First-principles data

| Crystal | Symmetry | Functional | Remark | Result |
|---|---|---|---|---|
| Na$_{2}$AlGaS$_{3}$Te | P1, #1 | PBEsol | - | bulk modulus 32 GPa |
| TiTa$_{3}$C$_{2}$ | P3m1, #156 | r2SCAN | - | density of states within about 0.2 eV of the Fermi level 0.536 states/eV per atom; Drude plasma energy (mean over directions) 3.425 eV; Drude plasma energy (in the basal plane) 3.359 eV; Drude plasma energy (along c) 3.555 eV; resistivity times mean free path, ρλ (mean over directions) 13.70 10⁻¹⁶ Ω m²; resistivity times mean free path, ρλ (in the basal plane) 14.74 10⁻¹⁶ Ω m² |
| CaYAuTe$_{3}$ | Cmcm, #63 | r2SCAN | - | formation energy -1.32 eV per atom |
| ScAsS$_{2}$ | P1, #1 | HSE06 | - | computed band gap 1.95 eV |
| MgZnSeTe | R3m | BEEF-vdW | - | hole mass (harmonic mean over directions) 0.265 m_e |
| TaNiGe | Pnma, #62 | HSE06 | - | computed band gap 0.00 eV |
| Hg$_{2}$PI$_{2}$ | P$\bar{1}$, #2 | PET-OMat-S+D3(BJ) (machine-learned potential) | without LO-TO splitting | highest zone-center phonon frequency 420 cm⁻¹ |
| Y$_{4}$RuZn$_{3}$ | P4/mmm, #123 | PBEsol | without LO-TO splitting | highest zone-center phonon frequency 193 cm⁻¹ |